DFT results

Ni₄Pt₃ (R3̄m, #166) by PBEsol => lowest zone-center optical phonon frequency (negative if imaginary) 36.74 cm⁻¹
Hf₂Ni₄Sb₄Zr (I4̄2m, #121), neutral Sb antisite on the Hf site (Sb_Hf), 33-atom cell, from the pure elements by r2SCAN => E_f 3.40 eV
full-Heusler HfNi₂Sn, (110) facet, 4.4 Å film by r²SCAN+rVV10 => E_surf 1.84 J/m2
In₃Mg₁₂Rh (P4/mmm, #123) by vdW-DF-cx => average DOS within approximately ±0.4 eV of the Fermi level 0.431 states/eV per atom
Ag2CdGeSe3Te (Cm) by HSEsol => calculated energy band gap 0.61 eV
BaCu₂O₂ (I4₁/amd, #141) by LDA => calculated energy band gap 1.41 eV
S₅Sb₂Si₂Te (P1, #1) by rev-vdW-DF2 => 50th-percentile optical transition energy 3.264 eV, SiSbTe₃–SiSbS₃ mixing energy (R3̄ endmembers as reference) 7.007 meV per atom, hole conductivity effective mass (directional harmonic mean) 0.869 m₀
CaTiO₃ (calcium titanium trioxide) (R3̄, #148), neutral interstitial O (Oᵢ), 40-atom cell, from the pure elements by rSCAN (remark: doubtful: it includes the strain energy of another functional's geometry) => E_f 1.13 eV
AlBaSnZn₂ (I4mm, #107), Ga substitutional on Al (Ga_Al), 1 in 5 by PBEsol => average DOS within approximately ±0.4 eV of the Fermi level 0.332 states/eV per atom
Rh₃Ta (R3̄m, #166) by HISS => calculated energy band gap 0.00 eV
AlGaO₂Sr₆ (Fm3̄m, #225) by MACE-MPA-0 (machine-learned potential) => Debye temperature from elastic constants 287.7 K
Al₂AsP (P6̄m2, #187) by PET-OMAD-S (machine-learned potential) => compression modulus 90 GPa
GeO (germanous oxide), Al substitutional on Ge (Al_Ge) in a sheet, 25% Al by SCAN+rVV10 (remark: doubtful) => E_vac − E_VBM 4.18 eV
Cu₂SnZr (P6₃/mmc, #194), Hf substitutional on Zr (Hf_Zr), 1 in 8 by r2SCAN => average DOS within approximately ±0.4 eV of the Fermi level 0.261 states/eV per atom
AsP5 (Cm), sheet, 1 layer by rev-vdW-DF2 => cleavage energy E_cl 0.47 J/m2
CuIn₄Mg (I4/mcm, #140), neutral Cu antisite on the In site (Cu_In), 24-atom cell by r2SCAN (remark: doubtful: a label or description may not fit the structure that was computed) => mean radial displacement of the defect's first coordination shell (positive outward) -0.147 Å
ZrTiMoPd (F-43m) by r2SCAN => lattice parameter a 6.463 Å, density ρ 8.401 g/cm^3, mean nearest-neighbor separation 2.799 Å, minimum interatomic distance 2.799 Å
AlCa₂Ga₃, slab cut parallel to the (010) plane, about 9 Å thick (on the ordered crystal's own axes), with Ge for the outermost Al by r2SCAN => vacuum work function 3.69 eV
AuHfTa (P4/nmm, #129), (100) facet, 6.9 Å film by r2SCAN => E_surf 2.34 J/m2
AlLa₄Sn₃ (Pmm2, #25), Cd substitutional on Al (Cd_Al), 1 in 4 by r2SCAN => lattice parameter a 4.439 Å, unit cell dimension b 4.811 Å, unit-cell edge length c 11.97 Å, average bond length at the dopant site (2 nearest neighbors) 2.962 Å, volume change per atom 0.550 %
BaBi3 (Pm-3m), (111) surface, 5.8 Å film by HISS (remark: doubtful: it includes the strain energy of another functional's geometry) => E_surf 0.28 J/m2
Pd₆SnTe₂ (I4mm, #107), (100) facet, 8.0 Å film by PBEsol => E_surf 1.07 J/m2
orthorhombic silver indium disulfide, (100) facet, 10.5 Å film by PBEsol => E_surf 0.40 J/m2
NbVAs2Te2 (C2/c) by PBEsol => magnetic moment per atom 0.20 μB per atom